{"formula": "amorphous SiO2 with 4.1 OH per nm²", "case": "band of the antisymmetric deformation of CH3 bonded to C (mixed with the scissor of CH2 bonded to C and N; antisymmetric deformation of CH3 bonded to N; 7 modes per cell) at the reacting site before the step O-H* + O-Hf(NEtMe)3* → (O)2Hf(NEtMe)2* + HNEtMe (earlier: Hf(NEtMe)4 binds at O-H and loses NEtMe as HNEtMe), 1.5 nm² cell", "xc": "r2SCAN+rVV10", "remark": "not checked against measurements; one small patch, and a learned potential made the glass", "IR intensity per cell from the dynamic dipole normal to the surface [km/mol]": 15}
{"formula": "OH/H-terminated Si(100)-(2×1) (one of each per dimer, all OH on the same side of the dimer row)", "case": "band of the skeletal bend at N bonded to two C and Hf (mixed with the skeletal bend at Hf bonded to three N and O; 2 modes per cell) at the reacting site after the step O-H* + Hf(NEtMe)4 → O-Hf(NEtMe)3* + HNEtMe, lateral cell size 1.2 nm²", "xc": "PBEsol", "remark": "not checked against measurements; the product may have lower forms", "IR intensity per cell from the dynamic dipole normal to the surface [km/mol]": 16}